crystal & symmetry & case & functional & remark & result \\
\hline
Ag$_2$ZnSiO$_4$ & Pc & - & rVV10 & - & calculated band gap 0.51 eV \\
BiCuHfS$_4$ & Imma & - & r2SCAN & - & density 6.207 g/cm³; mean distance to the nearest neighbour 2.436 Å; lattice constant a 7.491 Å; lattice constant b 7.589 Å; lattice constant c 10.90 Å; mean distance from the Bi site to its 6 nearest neighbours 2.773 Å \\
Li$_2$HfO$_3$ & Cmmm & - & optB86b-vdW & - & volume 10.6 Å³ per atom \\
Ti2PtS2Se4 & P3m1 & on the lattice of Sn2PtS2Se4 & LDA & - & density of states within about 0.2 eV of the Fermi level 0.491 states/eV per atom \\
Cu$_4$AlGaS$_6$ & Cm & +1.2% (001) biaxial strain & PET-OMAD-S (machine-learned potential) & without LO-TO splitting & top optical phonon 422 cm⁻¹ \\
CuS & P6$_3$mc & - & OFR2 & - & density of states within about 0.4 eV of the Fermi level 0.798 states/eV per atom \\
TaWMo$_2$N$_4$ & P$\bar{3}$m1 & 12 GPa & r2SCAN & - & resistivity at 300 K 14.2 μΩ cm \\
Pb$_2$ZnSnTe$_4$ & R$\bar{3}$m & - & PBEsol & - & bulk modulus 49 GPa \\
MgZn$_2$In$_2$Se$_6$ & P1 & +1% (100) biaxial strain & HSE06 & - & lattice constant a 7.109 Å; lattice constant b 7.194 Å; lattice constant c 7.910 Å; density 4.777 g/cm³; mean distance to the nearest neighbour 2.506 Å; shortest distance from Zn to its first shell of neighbours 2.397 Å \\
CsRhTe2 & R-3m & - & PET-OMat-S (machine-learned potential) & - & elastic constant C44 18.01 GPa; Poisson's ratio (Hill average) 0.294; longitudinal speed of sound in a polycrystal 3.212 km/s; transverse speed of sound in a polycrystal 1.734 km/s; elastic Debye temperature 182.2 K \\
Ag$_3$AlGa$_2$O$_6$ & C2/m & - & MS-PBEl & - & energy of formation -1.43 eV per atom \\
Hf$_2$WSn$_3$ & R$\bar{3}$m & - & HSE06 & - & energy of formation 0.22 eV per atom \\
Ca$_2$Rh$_2$Ag & Immm & - & r2SCAN & without LO-TO splitting & top optical phonon 227 cm⁻¹ \\
CoRh$_4$Al$_5$ & P4/m & - & MACE-MPA-0 (machine-learned potential) & without LO-TO splitting & top optical phonon 344 cm⁻¹ \\
InGa$_2$P$_3$ & Cmc2$_1$ & +2.4% (100) biaxial strain & r2SCAN & - & volume 22.7 Å³ per atom \\
Cs$_4$AuBr$_3$ & Cmmm & - & HSE06 & - & calculated band gap 4.01 eV \\
Au$_2$InSn & I$\bar{4}$m2 & at the lattice parameters of Au$_2$PdSn & PBEsol & - & density of states within about 0.2 eV of the Fermi level 0.338 states/eV per atom; mean Fermi velocity 10.72 10⁵ m/s; Drude plasma energy (mean over directions) 8.195 eV; Drude plasma energy (in the basal plane) 8.365 eV; Drude plasma energy (along c) 7.842 eV; resistivity times mean free path, ρλ (mean over directions) 8.546 10⁻¹⁶ Ω m² \\
NiCr$_2$SnO$_6$ & R3 & - & r2SCAN & - & energy of formation -1.96 eV per atom \\
Zr$_3$TiO$_8$ & P$\bar{4}$3m & - & r2SCAN & - & lattice constant a 5.078 Å; density 5.702 g/cm³; mean distance to the nearest neighbour 2.000 Å \\
TiSi$_2$C$_3$ & P3m1 & - & GW (G₀W₀@PBE) & - & calculated smallest direct gap 1.862 eV \\
Na$_3$TaS$_2$Se$_2$ & Fmm2 & - & HSE06 & - & volume 25.0 Å³ per atom \\
LaPt$_2$GaGe & I4mm & - & PBEsol & - & density of states within about 0.2 eV of the Fermi level 0.759 states/eV per atom; elastic constant C11 164.5 GPa; elastic constant C12 75.34 GPa; elastic constant C13 110.8 GPa; elastic constant C33 177.4 GPa; elastic constant C44 30.65 GPa \\
CdZn3O4 & R-3m & - & SCAN & doubtful: it includes the strain energy of another functional's geometry & energy of formation -1.44 eV per atom \\
SrCa$_2$S$_3$ & P$\bar{3}$m1 & - & OFR2 & - & volume 23.8 Å³ per atom \\